Calculated properties

At the DFT (PBEsol) level, the barium europium titanium oxide Ba3EuTi4O10 (I4/mmm, No. 139) shows a calculated band gap of 0.00 eV.
At the optB88-vdW level, Ca2MgTeS2 (Immm, No. 71) shows a calculated band gap of 1.72 eV.
At the HSE06 hybrid DFT level, a sheet of Sn4Ge4Se5Te3 (Pm) (1 layer) (remark: doubtful: the cells may differ in a second way, such as a distortion that only some of them made, so their differences needn't come from the stated change) shows a calculated band gap of 0.80 eV.
According to DFT (PBEsol), intermetallic Y4Co2NiGa (Pmm2, No. 25) has a calculated band gap of 0.00 eV.
At the HISS level, the (0001) surface plane of intermetallic Sc4Co2Cu (R-3m, No. 166) (14.1 Å thick layer) shows a calculated band gap of 0.00 eV.
At the HSE12s level, intermetallic PtCo3Al4 (Im-3m, No. 229) shows a calculated band gap of 0.00 eV.
According to DFT (PBEsol), the (100) surface of Au6Cu3Ga2 (P-1) (4.6 Å film) has a calculated band gap of 0.00 eV.
According to HSE06 hybrid DFT, the barium gold germanide BaAuGe (P-6m2, No. 187) has a calculated band gap of 0.00 eV.
According to DFT (PBEsol), the (010) surface of HfNbNiSi2 (C2/m) (5.7 Å film) has a calculated band gap of 0.00 eV.
At the r²SCAN+rVV10 level, the (001) surface plane of scandium nickel silicide Sc2Ni6Si (C2/m, No. 12) (10.7 Å thick layer) shows a calculated band gap of 0.00 eV.
At the HSE06 hybrid DFT level, InAl2NAs2 (P3m1, No. 156) shows a calculated band gap of 0.00 eV.
Experiment gives CuNb2O6 (phase not stated) a band gap of 1.9 eV. At the r2SCAN meta-GGA level, CuNb2O6 (copper niobate) (P-1, No. 2) (remark: not the ground state) shows a calculated band gap of 1.16 eV.
At the AM05 level, the (100) surface of SrLa2Sn2 (P4/mbm) (13.5 Å film) shows a calculated band gap of 0.00 eV.
According to HSE06 hybrid DFT, the (010) surface of BaAuSbSe3 (P21/m) (8.1 Å film) has a calculated band gap of 1.77 eV.
At the HSE06 hybrid DFT level, the (100) surface of CaRhNiSi2 (I-4m2) (4.0 Å film) shows a calculated band gap of 0.00 eV.
At the HSEsol level, the (100) surface plane of intermetallic LaAg3Al (I4mm, No. 107) (6.4 Å thick layer) shows a calculated band gap of 0.00 eV.
Measurements on bulk Au4Al (P213) find a band gap of 0 eV (a metal, no gap). At the HSE06 hybrid DFT level, the (001) surface plane of intermetallic Au4Al (P2_13, No. 198) (13.8 Å thick layer) shows a calculated band gap of 0.00 eV.
At the vdW-DF-cx level, intermetallic La2Ni2Sn (P2/m, No. 10) shows a calculated band gap of 0.00 eV.
According to LDA+SOC, a 2D form of TeAsCl (P3m1, No. 156) (2 ML) has a calculated band gap of 0.18 eV.
At the r2SCAN meta-GGA level, Mg3SbAs5 (Cc, No. 9) (remark: doubtful: the gap is so narrow that the bands may be crossed or inverted) shows a calculated band gap of 0.13 eV.
At the rVV10 level, a 2D form of indium niobium oxide InNbO3 (R-3, No. 148) (4 ML) shows a calculated band gap of 1.03 eV.
According to DSH, the calcium platinum oxide Ca2PtO4 (Pbam, No. 55) has a calculated band gap of 3.87 eV.
Experimentally, bulk Al (Fm-3m) has a band gap of 0 eV (a metal, no gap). At the HSEsol level, the (10-11) surface plane of hcp aluminum (P6_3/mmc, No. 194) (19.6 Å thick layer) shows a calculated band gap of 0.00 eV.
At the vdW-DF-cx level, ScRhPtZn (F-43m) shows a calculated band gap of 0.00 eV.